{"formula": "HfNbRh6", "sg": "P4/mmm", "xc": "r²SCAN", "density of states N(E) averaged over approximately E_F ± 0.4 eV [states/eV per atom]": 0.691, "formation energy referenced to the Pm-3m phases of NbRh3 and HfRh3 [meV/atom]": -10.84}
{"formula": "moly disilicide (MoSi2)", "case": "slab cut parallel to the (101) plane, thickness t ≈ 12 Å", "xc": "PBEsol+SOC", "density of states N(E) averaged over approximately E_F ± 0.2 eV [states/eV per atom]": 0.441}
{"formula": "AlGa2P3", "sg": "Pm, #6", "xc": "HSE06", "calculated largest spacing between adjacent energy levels near the Fermi level [eV]": 2.270, "calculated electronic gap between occupied and empty levels [eV]": 2.270}
{"formula": "(100)-oriented InSc2N3 surface", "sg": "P4/nmm, #129", "case": "8.0 Å slab", "xc": "HSE06", "ionization energy [eV]": 3.81}
{"formula": "Au2MnMg", "case": "slab cut parallel to the (110) plane, thickness ~9 Å, Zn replacing the outermost Mg atoms", "xc": "HSE06", "remark": "doubtful", "work function Φ [eV]": 4.44}
{"formula": "GaPbIO6", "sg": "P312", "case": "(11-20) surface, 5.2 Å film", "xc": "r²SCAN", "ionization energy [eV]": 6.68}
{"formula": "(11-20)-oriented BiSnCs surface", "sg": "P63mc, #186", "case": "9.2 Å slab", "xc": "HSEsol", "calculated direct band gap [eV]": 0.812}
{"formula": "Y5Sb3", "sg": "P63/mcm, #193", "case": "Pb incorporated on the Sb sublattice (Pb_Sb), sublattice concentration 1/12", "xc": "PET-OMat-S (machine-learned potential)", "substitution energy E_sub [eV]": 0.99}